MnFeAgGe (space group F-43m, no. 216) was studied in AM05, where its enthalpy of formation equals 0.3 eV/atom. HfSi2N4 (space group Cc, no. 9) was studied in DFT-r2SCAN (remark: doubtful: it includes the strain energy of another functional's geometry), where its enthalpy of formation equals -1.3 eV/atom. W2NbCN2 (space group P3m1, no. 156) was studied in DFT-r2SCAN (remark: doubtful: it includes the strain energy of another functional's geometry), where its enthalpy of formation equals -0.5 eV/atom. Within PET-MAD-S 1.6 (machine-learned potential), ordered AlAs0.5Sb0.5 (space group P-4m2, no. 115) is found to have an enthalpy of formation of 0.1 eV/atom. PbHgSeTe (space group P3m1) was studied in WC (remark: doubtful: it includes the strain energy of another functional's geometry), where its enthalpy of formation equals -0.1 eV/atom. Within PET-OMat-S (machine-learned potential), Ca3MnReSe7 (space group I4mm) is found to have an enthalpy of formation of -0.8 eV/atom. Mn2PtNi (space group Pmmm, no. 47) was studied in DFT-PBEsol, where its enthalpy of formation equals 0.0 eV/atom. InGaNAs (space group Cm, no. 8) was studied in MS2 (remark: doubtful: it includes the strain energy of another functional's geometry), where its enthalpy of formation equals 0.0 eV/atom.